DFT results

1. TbThC (R3m): r2SCAN+D4 E$_f$ -0.37 eV per atom
2. NdFe12B6 (R-3m): r2SCAN meta-GGA E$_f$ -0.17 eV per atom
3. MnFeGa2 (Fm-3m), no spin: r2SCAN meta-GGA E$_f$ 0.33 eV per atom
4. Zr$_3$Pd$_3$Sb$_4$ (I$\bar{4}$3d): HSE06+D3 E$_f$ -0.95 eV per atom
5. Mn$_7$As$_{10}$O$_{18}$Cl$_8$ (P$\bar{1}$): r2SCAN+U+rVV10 E$_f$ -1.52 eV per atom
6. InGaS$_3$ (Cmc2$_1$): r2SCAN+rVV10 E$_f$ -0.80 eV per atom
7. hexagonal Pr(OH)$_3$: r2SCAN meta-GGA E$_f$ -2.06 eV per atom; vs measured: formation enthalpy = -1419 kJ/mol (298 K)
8. Cu$_2$ZnSnTe$_2$Se$_2$ (C2): r2SCAN+rVV10 E$_f$ -0.34 eV per atom
9. Ag$_2$HgSnSe$_4$ (Pmn2$_1$): HSEsol E$_f$ -0.32 eV per atom
10. Y$_2$ZnS$_4$ (Pnma): r2SCAN+rVV10 E$_f$ -1.99 eV per atom
11. Ta$_3$AlC$_2$ (P6$_3$/mmc): r2SCAN meta-GGA E$_f$ -0.65 eV per atom
12. Mn$_2$FeGe (F$\bar{4}$3m): r2SCAN meta-GGA E$_f$ -0.05 eV per atom
13. In3GaO6 (R-3): HSE06 hybrid DFT E$_f$ -1.69 eV per atom
14. NdZrIr (P4/nmm): r2SCAN meta-GGA E$_f$ -0.74 eV per atom
15. Li$_3$AlSiO$_5$ (Pna2$_1$): r2SCAN meta-GGA E$_f$ -2.84 eV per atom
16. NiCoAs$_2$S$_2$ (P2$_1$): r2SCAN meta-GGA E$_f$ -0.42 eV per atom
17. YF2 (I4/mmm): r2SCAN meta-GGA E$_f$ -3.63 eV per atom
18. InSbS$_2$ (Pm): r2SCAN+rVV10 E$_f$ -0.53 eV per atom
19. TlGa15Mo8O48 (Fmm2): r2SCAN meta-GGA E$_f$ -1.95 eV per atom
20. Gd$_2$AgSi$_3$ (Fddd): r2SCAN+rVV10 E$_f$ -0.68 eV per atom
21. Zr$_2$NiP (P2$_1$/m): r2SCAN meta-GGA E$_f$ -1.08 eV per atom
22. C15 ScFe$_2$: r2SCAN meta-GGA E$_f$ -0.16 eV per atom
23. CuScTeS (P3m1): r2SCAN+rVV10 E$_f$ -1.16 eV per atom
24. SrCuSF (P4/nmm): r2SCAN meta-GGA E$_f$ -2.31 eV per atom